Computed values

r2SCAN+rVV10 gives Ca2Sn2Bi3 intermetallic in C2/m, monoclinic a volume-specific absorption cross-section σ_abs/V of a small sphere in H₂O (400–700 nm) of 10 μm²/μm³ and a volume-specific absorption cross-section σ_abs/V of a small sphere in H₂O (700–1350 nm) of 3.1 μm²/μm³.
r²SCAN gives LiYPtGe2 (lithium yttrium platinum germanide) in I-4m2, tetragonal a volume-specific absorption cross-section σ_abs/V of a small sphere in H₂O (400–700 nm) of 18 μm²/μm³ and a volume-specific absorption cross-section σ_abs/V of a small sphere in H₂O (700–1350 nm) of 7.1 μm²/μm³.